Computed values

With rev-vdW-DF2, we obtain for the formation of SiCl* and H* from SiHCl* on the Co/Si-terminated CoSi(100) slab at an initial coverage of 13.7 Si* per nm² (supercell area of 1.17 nm²) (remark: the surface itself rearranges) a Si-H bond length in the transition state (breaking bond) of 1.91 Å, a modulus of the imaginary harmonic frequency of the transition structure on a rigid slab of 490 cm⁻¹, a q$_{Bader}$(ads) at the TS of -0.50 e and a zero-point vibrational energy correction to the forward reaction barrier of -0.08 eV. With rev-vdW-DF2, we obtain for Si$_{3}$H$_{8}$* + F* → SiH$_{3}$SiH$_{2}$SiH$_{2}$* + HF* on the Si-terminated (10$\bar{1}$1) surface of hexagonal MoSi$_{2}$ (remark: the surface itself rearranges) a Si-H bond length in the transition state (breaking bond) of 1.77 Å, a H-F bond length in the transition state (forming bond) of 1.28 Å, a modulus of the imaginary harmonic frequency of the transition structure on a rigid slab of 883 cm⁻¹, a q$_{Bader}$(ads) at the TS of -0.49 e and a zero-point vibrational energy correction to the forward reaction barrier of -0.10 eV. Calculations on dissociation of adsorbed SiH$_{2}$Cl$_{2}$ into SiHCl$_{2}$* and H* on Si-terminated NiSi$_{2}$(111) bearing 1.7 PF$_{3}$ per nm² (supercell area of 1.15 nm²) with rev-vdW-DF2 yield a Si-H bond length in the transition state (breaking bond) of 1.61 Å, a modulus of the imaginary harmonic frequency of the transition structure on a rigid slab of 250 cm⁻¹, a q$_{Bader}$(ads) at the TS of -0.31 e and a zero-point vibrational energy correction to the forward reaction barrier of -0.09 eV. With rev-vdW-DF2, we obtain for the elementary step SiH$_{3}$* + * → SiH$_{2}$* + H* on Pt(111) (remark: the saddle is mainly another motion than the bond's breaking) a Si-H bond length in the transition state (breaking bond) of 1.50 Å, a modulus of the imaginary harmonic frequency of the transition structure on a rigid slab of 45 cm⁻¹, a q$_{Bader}$(ads) at the TS of 0.57 e and a zero-point vibrational energy correction to the forward reaction barrier of -0.01 eV. With rev-vdW-DF2, we obtain for the reaction Si2H6* → SiH3SiH2* + H* on Si-terminated IrSi(011) (axes b < a < c) precovered with 2.5 CH2CHCH2 per nm² (1.57 nm² cell) (remark: the saddle has no imaginary mode on a rigid slab; the saddle is mainly another motion than the bond's breaking) a Si-H bond length in the transition state (breaking bond) of 1.57 Å, a q$_{Bader}$(ads) at the TS of 0.02 e and a zero-point vibrational energy correction to the forward reaction barrier of -0.03 eV. Calculations on the dissociation of SiH$_{4}$* into SiH$_{3}$* and H* on the Si-terminated (112) surface of tetragonal WSi$_{2}$ precovered with 7.2 Si/nm² (supercell area of 1.24 nm²) with rev-vdW-DF2 yield a Si-H bond length in the transition state (breaking bond) of 1.74 Å, a modulus of the imaginary harmonic frequency of the transition structure on a rigid slab of 182 cm⁻¹, a q$_{Bader}$(ads) at the TS of -0.28 e and a zero-point vibrational energy correction to the forward reaction barrier of -0.04 eV. With rev-vdW-DF2, we obtain for decomposition of SiH$_{3}$OC(CH$_{3}$)(CHC(CH$_{3}$)(O))* into SiH$_{2}$OC(CH$_{3}$)(CHC(CH$_{3}$)(O))* and H* on the Ni/Si termination of NiSi(010) (b < a < c axis convention) (remark: the barrier may be too low, as DFT didn't follow the whole path) a Si-H bond length in the transition state (breaking bond) of 2.37 Å, a modulus of the imaginary harmonic frequency of the transition structure on a rigid slab of 429 cm⁻¹, a q$_{Bader}$(ads) at the TS of -2.17 e and a zero-point vibrational energy correction to the forward reaction barrier of -0.05 eV. With rev-vdW-DF2, we obtain for the reaction SiHCl$_{3}$* → SiCl$_{3}$* + H* on Si-terminated PtSi(011) (axes b < a < c) precovered with 6.3 Cl per nm² (supercell area of 1.58 nm²) (remark: the surface itself rearranges) a Si-H bond length in the transition state (breaking bond) of 1.74 Å, a modulus of the imaginary harmonic frequency of the transition structure on a rigid slab of 162 cm⁻¹, a q$_{Bader}$(ads) at the TS of 0.09 e and a zero-point vibrational energy correction to the forward reaction barrier of -0.05 eV. With rev-vdW-DF2, we obtain for the reaction SiH4* → SiH3* + H* on Mo(110) precovered with 2.3 (Cp) per nm² (1.75 nm² cell) a Si-H bond length in the transition state (breaking bond) of 1.92 Å, a modulus of the imaginary harmonic frequency of the transition structure on a rigid slab of 285 cm⁻¹, a q$_{Bader}$(ads) at the TS of -0.77 e and a zero-point vibrational energy correction to the forward reaction barrier of -0.03 eV. Calculations on the dissociation of adsorbed SiHCl$_{3}$ into adsorbed SiCl$_{3}$ and H on the Si-terminated C54-TiSi$_{2}$(111) surface precovered with 3.7 N(CH$_{3}$)$_{2}$/nm² (supercell area of 1.36 nm²) with rev-vdW-DF2 (remark: the barrier may be too high, as the path starts above the reactants' lowest state; the layer rearranges into a higher form than its reference, and a lower one may exist; DFT didn't follow the whole path) yield a Si-H bond length in the transition state (breaking bond) of 1.52 Å, a modulus of the imaginary harmonic frequency of the transition structure on a rigid slab of 45 cm⁻¹, a q$_{Bader}$(ads) at the TS of -0.17 e and a zero-point vibrational energy correction to the forward reaction barrier of -0.03 eV. With rev-vdW-DF2, we obtain for the reaction Si3H8* → SiH3SiH2SiH2* + H* on Si-terminated MnP-type RhSi(011) (axes b < a < c) precovered with 4.4 CH2CHCH2 per nm² (supercell area of 1.58 nm²) (remark: the layer rearranges into a higher form than its reference, and a lower one may exist) a Si-H bond length in the transition state (breaking bond) of 1.98 Å, a modulus of the imaginary harmonic frequency of the transition structure on a rigid slab of 236 cm⁻¹, a q$_{Bader}$(ads) at the TS of 0.05 e and a zero-point vibrational energy correction to the forward reaction barrier of -0.06 eV. Calculations on the decomposition of adsorbed SiH$_{2}$I$_{2}$ to adsorbed SiHI$_{2}$ and adsorbed H on silicon-terminated Mo$_{3}$Si(110) with 8.9 preadsorbed silicon atoms per square nanometer (supercell area of 1.35 nm²) with rev-vdW-DF2 (remark: DFT didn't follow the whole path) yield a Si-H bond length in the transition state (breaking bond) of 1.56 Å, a modulus of the imaginary harmonic frequency of the transition structure on a rigid slab of 27 cm⁻¹, a q$_{Bader}$(ads) at the TS of -0.05 e and a zero-point vibrational energy correction to the forward reaction barrier of -0.04 eV. Calculations on SiH$_{2}$Cl$_{2}$(ads) → SiHCl$_{2}$(ads) + H(ads) on CoSi$_{2}$(111) (Si termination, Co precoverage 5.4 nm⁻²) (supercell area of 1.12 nm²) with rev-vdW-DF2 yield a Si-H bond length in the transition state (breaking bond) of 2.17 Å, a modulus of the imaginary harmonic frequency of the transition structure on a rigid slab of 120 cm⁻¹, a q$_{Bader}$(ads) at the TS of -0.18 e and a zero-point vibrational energy correction to the forward reaction barrier of -0.02 eV.